a-In-Zn-O (cation ratio In:Zn = 1:1), 16 non-hydroxyl O atoms (those within 4 Å of the defect) at an O vacancy holding two H (charge +2; as one H on metal and a hydroxyl; the missing O was bonded to 3 In; nearest metals In at 1.9 Å, In at 2.3 Å, In at 2.7 Å, Zn at 3.3 Å and Zn at 3.4 Å) / r²SCAN (remark: not checked against measurements; a learned potential made the glass; includes a lasting rearrangement of the glass; without the cell's charged background, about 0.2 eV higher per unit of positive charge) / mean initial-state O 1s binding-energy shift (relative to the same atoms without the defect) 0.04 eV
amorphous oxide with a metal composition of In:Ga:Zn = 3:2:1, 14 O atoms (those within 4 Å of the defect) at an O vacancy (charge +2; the missing O was bonded to 1 In, 2 Ga and 1 Zn; nearest metals Zn at 2.4 Å, Ga at 2.5 Å, In at 2.8 Å, Ga at 2.9 Å and Ga at 3.5 Å) / r²SCAN (remark: not checked against measurements; a learned potential made the glass; without the cell's charged background, about 0.2 eV higher per unit of positive charge) / mean initial-state O 1s binding-energy shift (relative to the same atoms without the defect) 0.16 eV
amorphous In-Zn oxide (In:Zn = 2:1), 12 O atoms (those within 4 Å of the defect) at an O vacancy holding one H (charge +1; as H on metal; the missing O was bonded to 3 In; nearest metals In at 2.0 Å, In at 2.3 Å, In at 2.4 Å, In at 3.1 Å and In at 3.2 Å) / r²SCAN (remark: not checked against measurements; a learned potential made the glass; the structure isn't a minimum in HSE06; without the cell's charged background, about 0.2 eV higher per unit of positive charge) / mean initial-state O 1s binding-energy shift (relative to the same atoms without the defect) 0.13 eV
a-HfO$_{2}$/a-InGa$_{3}$Zn$_{2}$O$_{8}$ stack, model's 49 O atoms bonded to three Hf in the amorphous HfO2 in a stack / PBEsol on HSE06 geometries (remark: atoms' shifts narrowly missed their lab check; one small model of the interface) / mean initial-state O 1s binding-energy shift (relative to the mean line inside the amorphous HfO2) 0.03 eV / lowest initial-state O 1s binding-energy shift (relative to the mean line inside the amorphous HfO2) -0.40 eV / highest initial-state O 1s binding-energy shift (relative to the mean line inside the amorphous HfO2) 0.40 eV
amorphous oxide with a metal composition of In:Ga:Zn = 1:2:1, 11 O atoms (those within 4 Å of the defect) at an O vacancy (charge 0; the missing O was bonded to 1 In and 3 Ga; nearest metals Ga at 1.4 Å, In at 2.0 Å, Ga at 2.3 Å, Ga at 2.6 Å and Ga at 3.5 Å) / r²SCAN (remark: not checked against measurements; a learned potential made the glass) / mean initial-state O 1s binding-energy shift (relative to the same atoms without the defect) -0.03 eV
amorphous InGaZnO4 (cooled at 3 K/ps), 10 non-hydroxyl O atoms (those within 4 Å of the defect) at interstitial H (charge -1; as a hydroxyl; nearest metals Ga at 2.4 Å, Ga at 2.4 Å, Zn at 2.6 Å, Ga at 3.2 Å and Ga at 3.3 Å) / r²SCAN (remark: not checked against measurements; a learned potential made the glass; it may ionize in a larger cell; metals trap two of the electrons, and in HSE06 such forms are almost never as stable as charge +1; without the cell's charged background, about 0.2 eV higher per unit of positive charge) / mean initial-state O 1s binding-energy shift (relative to the same atoms without the defect) 0.07 eV
amorphous oxide with a metal composition of In:Ga:Zn = 2:3:1, 14 O atoms (those within 4 Å of the defect) at an O vacancy holding two H (charge 0; as two H on metals; the missing O was bonded to 2 In and 1 Ga; nearest metals Ga at 1.8 Å, In at 2.1 Å, In at 2.5 Å, Ga at 3.0 Å and Zn at 3.0 Å) / r²SCAN (remark: not checked against measurements; a learned potential made the glass) / mean initial-state O 1s binding-energy shift (relative to the same atoms without the defect) 0.15 eV
amorphous In-Ga-Zn oxide (In:Ga:Zn = 10:1:1), 13 O atoms (those within 4 Å of the defect) at an O vacancy (charge +2; the missing O was bonded to 4 In; nearest metals In at 2.1 Å, In at 2.2 Å, In at 2.5 Å, In at 2.7 Å and In at 3.0 Å) / r²SCAN (remark: not checked against measurements; a learned potential made the glass; includes a lasting rearrangement of the glass; without the cell's charged background, about 0.2 eV higher per unit of positive charge) / mean initial-state O 1s binding-energy shift (relative to the same atoms without the defect) 0.02 eV
amorphous oxide with a metal composition of In:Ga:Zn = 4:2:3, 17 O atoms (those within 4 Å of the defect) at an O vacancy with one H 3.7 Å away (charge -1; as H on metal; the missing O was bonded to 1 In, 1 Ga and 2 Zn; the metals nearest to the vacant site are Zn at 1.6 Å, In at 2.0 Å, In at 2.2 Å, Zn at 2.3 Å and Ga at 3.0 Å) / r²SCAN (remark: not checked against measurements; a learned potential made the glass; it may ionize in a larger cell; metals trap two of the electrons, and in HSE06 such forms are almost never as stable as charge +1; without the cell's charged background, about 0.2 eV higher per unit of positive charge) / mean initial-state O 1s binding-energy shift (relative to the same atoms without the defect) -0.11 eV
a-In-Zn-O (cation ratio In:Zn = 1:2), 13 O atoms (those within 4 Å of the defect) at an O vacancy holding one H (charge +1; as H on metal; the missing O was bonded to 4 Zn; nearest metals Zn at 1.9 Å, Zn at 1.9 Å, Zn at 2.4 Å, Zn at 3.1 Å and Zn at 3.2 Å) / r²SCAN (remark: not checked against measurements; a learned potential made the glass; without the cell's charged background, about 0.2 eV higher per unit of positive charge) / mean initial-state O 1s binding-energy shift (relative to the same atoms without the defect) 0.06 eV
amorphous oxide with a metal composition of In:Ga:Zn = 2:1:2, 17 O atoms (those within 4 Å of the defect) at an O vacancy with one H 3.5 Å away (charge -1; as H on metal; the missing O was bonded to 1 In, 1 Ga and 1 Zn; the metals nearest to the vacant site are Zn at 1.7 Å, In at 1.9 Å, In at 2.4 Å, Zn at 3.3 Å and In at 3.4 Å) / r²SCAN (remark: not checked against measurements; a learned potential made the glass; it may ionize in a larger cell; metals trap two of the electrons, and in HSE06 such forms are almost never as stable as charge +1; without the cell's charged background, about 0.2 eV higher per unit of positive charge) / mean initial-state O 1s binding-energy shift (relative to the same atoms without the defect) -0.10 eV
a-Ga-Zn-O (cation ratio Ga:Zn = 1:2), 20 non-hydroxyl O atoms (those within 4 Å of the defect) at an O vacancy holding two H (charge +2; as one H on metal and a hydroxyl; the missing O was bonded to 4 Zn; nearest metals Zn at 1.8 Å, Zn at 1.9 Å, Zn at 2.1 Å, Zn at 2.4 Å and Zn at 3.4 Å) / r²SCAN (remark: not checked against measurements; a learned potential made the glass; without the cell's charged background, about 0.2 eV higher per unit of positive charge) / mean initial-state O 1s binding-energy shift (relative to the same atoms without the defect) 0.07 eV
amorphous oxide with a metal composition of In:Ga:Zn = 5:1:3, 17 O atoms (those within 4 Å of the defect) at an O vacancy holding two H (charge 0; as two H on metals; the missing O was bonded to 2 In and 2 Zn; nearest metals In at 2.1 Å, Zn at 2.3 Å, In at 2.4 Å, Zn at 2.6 Å and Zn at 3.7 Å) / r²SCAN (remark: not checked against measurements; a learned potential made the glass) / mean initial-state O 1s binding-energy shift (relative to the same atoms without the defect) -0.04 eV
a-Ga-Zn-O (cation ratio Ga:Zn = 5:1), 14 O atoms (those within 4 Å of the defect) at an O vacancy holding one H (charge -1; as H on metal; the missing O was bonded to 3 Ga; nearest metals Ga at 1.6 Å, Ga at 1.7 Å, Ga at 2.1 Å, Ga at 3.2 Å and Ga at 3.6 Å) / r²SCAN (remark: not checked against measurements; a learned potential made the glass; metals trap two of the electrons; without the cell's charged background, about 0.2 eV higher per unit of positive charge) / mean initial-state O 1s binding-energy shift (relative to the same atoms without the defect) 0.02 eV
amorphous In-Ga-Zn oxide (In:Ga:Zn = 5:1:6), 10 non-hydroxyl O atoms (those within 4 Å of the defect) at interstitial H (charge -1; as a hydroxyl; nearest metals Ga at 2.4 Å, In at 2.5 Å, Ga at 2.5 Å, Zn at 2.6 Å and Zn at 2.6 Å) / r²SCAN (remark: not checked against measurements; a learned potential made the glass; it may ionize in a larger cell; metals trap two of the electrons, and in HSE06 such forms are almost never as stable as charge +1; includes a lasting rearrangement of the glass; without the cell's charged background, about 0.2 eV higher per unit of positive charge) / mean initial-state O 1s binding-energy shift (relative to the same atoms without the defect) -0.06 eV
amorphous In$_{2}$O$_{3}$ (a-In$_{2}$O$_{3}$), 11 non-hydroxyl O atoms (those within 4 Å of the defect) at interstitial H (charge +1; as a hydroxyl; nearest metals In at 2.7 Å, In at 2.7 Å, In at 2.7 Å, In at 3.2 Å and In at 3.8 Å) / r²SCAN (remark: not checked against measurements; a learned potential made the glass; the structure isn't a minimum in HSE06; without the cell's charged background, about 0.2 eV higher per unit of positive charge) / mean initial-state O 1s binding-energy shift (relative to the same atoms without the defect) 0.12 eV